{"compound": "FeCoB₂", "space_group": "Pmc2₁", "method": "PBEsol", "ρ [g/cm3]": 7.428, "average nearest-neighbour interatomic distance [Å]": 1.951, "average distance between Fe and its 7 nearest neighbours [Å]": 2.107, "average distance between Co and its 7 nearest neighbours [Å]": 2.099}
{"compound": "Zr2NbCN2", "space_group": "P-3m1", "system": "(11-20) surface, 9.6 Å film", "method": "HSE06", "electronic density of states near the Fermi level (within about 0.2 eV) [states/eV per atom]": 0.252}
{"compound": "Ti₃Sn", "space_group": "Pm3̄m", "system": "molybdenum incorporated on the tin sublattice (Mo_Sn), 1 in 8", "method": "MACE-MPA-0 (machine-learned potential)", "substitutional energy [eV]": 1.46}
{"compound": "CuIrS₂", "space_group": "R3̄m", "system": "(112̄0) face, 14.3 Å film", "method": "r2SCAN", "average nearest-neighbour interatomic distance [Å]": 2.189, "film thickness (nucleus to nucleus) [Å]": 12.38, "minimum interatomic distance [Å]": 2.128}
{"compound": "NaMgCuF6", "space_group": "P312", "method": "PBEsol", "ΔEf [eV/atom]": -2.42}
{"compound": "Co₂AgNi₆Cu₆", "space_group": "Fmm2", "method": "PBEsol", "ΔEf [eV/atom]": 0.09}
{"compound": "Ru2CuAl6", "space_group": "C2/m", "system": "(100) surface, 16.7 Å film", "method": "r2SCAN", "average nearest-neighbour interatomic distance [Å]": 2.565, "film thickness (nucleus to nucleus) [Å]": 15.43, "minimum interatomic distance [Å]": 2.480}
{"compound": "Sc₃CoAu₂", "space_group": "P4/mmm", "system": "zinc incorporated on the gold sublattice (Zn_Au), 12.5% Zn", "method": "N12", "remark": "doubtful", "total magnetization of the cell [μ_B]": 0.214}
{"compound": "TiAuAl", "space_group": "P6₃/mmc", "system": "(112̄0) face, 6.6 Å film", "method": "HSE06", "remark": "doubtful: it includes the strain energy of another functional's geometry", "surface formation energy [J/m^2]": 1.78}
{"compound": "SnZrBr₆", "space_group": "R3̄", "system": "(112̄0) face, 17.1 Å film", "method": "PBEsol", "surface formation energy [J/m^2]": 0.17}
{"compound": "CdI2-type HfS₂", "method": "rev-vdW-DF2", "direction-averaged hole mass mh (harmonic mean) [m0]": 0.708}
{"compound": "Ag2Cu5Al5", "space_group": "P3m1", "system": "neutral Ag vacancy (next to 9 Ag and 3 Al), 48-atom cell, from the pure elements", "method": "MACE-MPA-0 (machine-learned potential)", "defect formation energy [eV]": 0.44}
{"compound": "YAu₂Zn₅", "space_group": "C2/m", "method": "PET-MAD-S 1.6 (machine-learned potential)", "volume [Å3/atom]": 17.7}
{"compound": "Fe₂Pt₃Ni", "space_group": "P4/mmm", "method": "PET-OMat-S (machine-learned potential)", "volume [Å3/atom]": 13.8}
{"compound": "TiV₂C₂", "space_group": "R3̄m", "method": "HSE03", "electronic density of states near the Fermi level (within about 0.2 eV) [states/eV per atom]": 0.263}
{"compound": "stannite Cu₂CdSiTe₄", "system": "iridium incorporated on the cadmium sublattice (Ir_Cd), 1 in 4", "method": "r2SCAN", "lattice parameter a [Å]": 6.130, "lattice constant c [Å]": 11.69, "mean dopant–neighbour distance over the 4 closest atoms [Å]": 2.570, "relative change in volume per atom [%]": -1.997}
{"compound": "Zr₄TiZn", "space_group": "Cmmm", "method": "r2SCAN", "ΔEf [eV/atom]": -0.03}
{"compound": "Gd₆FeBi₂", "space_group": "P6̄2m", "system": "tin incorporated on the bismuth sublattice (Sn_Bi), 1 in 6", "method": "MACE-MPA-0 (machine-learned potential)", "substitutional energy [eV]": 0.14}
{"compound": "Pb6Se5Te", "space_group": "P-3m1", "system": "Na substituting for Pb (site 1 of 3), 1 in 18", "method": "HSE06", "remark": "doubtful: it includes the strain energy of another functional's geometry", "substitutional energy [eV]": -0.41}
{"compound": "Ba2Cu4Zn5", "space_group": "C2/m", "system": "(100) surface, 10.2 Å film", "method": "r²SCAN+SOC", "computed bandgap energy [eV]": 0.00}
{"compound": "MgCd5S2Se4", "space_group": "R3", "system": "Ga substituting for Cd (next to 1 S and 3 Se), 1 in 10", "method": "r2SCAN", "lattice parameter a [Å]": 7.379, "lattice constant c [Å]": 20.68, "mean dopant–neighbour distance over the 4 closest atoms [Å]": 2.513, "relative change in volume per atom [%]": -0.417}
{"compound": "Ni₇Sn", "space_group": "P6̄m2", "system": "neutral missing nickel atom (V_Ni) (site 3 of 3), 24-atom cell, Ni-rich", "method": "PBEsol", "defect formation energy [eV]": 1.12}
{"compound": "SrAgAl₆", "space_group": "P4/mmm", "method": "WC", "electronic density of states near the Fermi level (within about 0.4 eV) [states/eV per atom]": 0.282}
{"compound": "Ca₂CdAsBi", "space_group": "Cmc2₁", "system": "(110) face, 8.6 Å film", "method": "HSE06", "computed Eg (direct) [eV]": 0.787}